crystal & case & theory & remark & +3/+2 trap level above the valence band edge of amorphous In2O3 [eV] \\
\hline
Ti_In point defect close to the interface of amorphous HfO2 on amorphous In2O3 & 3.0 Å into the amorphous In2O3 from interface 1 & TASK & one site in one model; a metastable level in HSE06; the glass itself may hold the carrier; involves a charge at which the stack's own anions bond to each other & 0.84 \\